* Co2TaAl (space group Fm-3m), neutral Al vacancy, Al-rich: r²SCAN unrelaxed E_form 4.53 eV